{"compound": "Ga3Se2S", "space_group": "P3m1", "method": "r²SCAN+D3(BJ)", "m_h* (harmonic average over directions) [mₑ]": 0.364, "isotropic shear modulus μ (Hill approximation) [GPa]": 20.34, "Hill Young's modulus E_H [GPa]": 51.41, "stiffness matrix element C11 [GPa]": 108.3, "stiffness matrix element C12 [GPa]": 29.28}
{"compound": "C6H2I2N2O", "space_group": "P212121", "method": "LDA", "m_h* (harmonic average over directions) [mₑ]": 1.754}
{"compound": "WGaInO6", "space_group": "P-31c", "method": "r2SCAN", "remark": "doubtful", "m_h* (harmonic average over directions) [mₑ]": 2.049}
{"compound": "Mo3SSe5", "space_group": "Cm", "system": "+1.5% biaxial strain in the (001) plane", "method": "GFN1-xTB (tight binding)", "m_h* (harmonic average over directions) [mₑ]": 1.656}